DFT results

crystal  space group  case  method  result
W2C  P-31m  -1% biaxial strain in the (11-20) plane  r2SCAN  V/N 12 Å³/atom
Mn2Hf3Si4  C2/m, #12  -  r2SCAN  distance from manganese to the closest atom in its first coordination shell 2.243 Å; distance from manganese to the furthest atom in its first coordination sphere 2.337 Å